amorphous indium gallium zinc oxide (In:Ga:Zn = 1:1:4 in atomic ratio) with interstitial hydrogen, Fermi level at the conduction band edge, relative to ½H2; DD-PBE0 (remark: a learned potential made the glass; not checked against measurements); site-to-site variation (standard deviation) of ΔH_f for the defect with charge +1 0.23 eV; standard deviation of E_form across sites for q = -1 (only the hydride included at q = -1) 0.32 eV
α-cristobalite SiO2(101) with 4.9 single silanols per nm², band of the symmetric Si-C stretch of CH3 bonded to Si (mixed with the Si-N stretch of N bonded to two C and Si; one mode per cell) at the reacting site after the step O-H* + SiMe2(NMe2)2 → O-SiMe2(NMe2)* + HNMe2, 1.6 nm² cell; r²SCAN+rVV10 (remark: the product may have lower forms; less sure, as it couples to atoms that were held); contrib. of named motion to band 26 %
near-interface Ti_Ga in an a-Al2O3/a-InGa3Zn2O8 stack, 2.2 Å into the a-InGa3Zn2O8 from interface 1; TASK (remark: one site in one model; shallow levels aren't counted); stable charge q between the valence and conduction band edges of a-InGa3Zn2O8 1 e
bare Cu(111), reaction EtOH → C2H5O* + H* (by C-H scission; EtOH = ethanol), 0.88 nm² cell, gas at 10 Pa; transition-state theory on r²SCAN+rVV10 (remark: this method missed its lab check on sticking probabilities; assumes that the H is carried off; with estimated vibrations); log10(net TOF / s⁻¹) at 150 °C, without competing reactions -6.0; log10(net TOF / s⁻¹) at 250 °C, without competing reactions -4.7; log10(net TOF / s⁻¹) at 350 °C, without competing reactions -3.7; log10(net TOF / s⁻¹) at 450 °C, without competing reactions -3.0